DFT results

Na3MgTaO5 in No. 2; r²SCAN+rVV10; cell volume per atom 11 Å³/atom
NbMn2Ga5 in No. 123; r2SCAN meta-GGA; incompressibility 119 GPa
CaZnSnN2 in No. 129; r2SCAN meta-GGA; net magnetization 0.0 Bohr magnetons per atom
CaYNiFeO6 in No. 7; r²SCAN+U; formation energy from the elements -2.4 eV per atom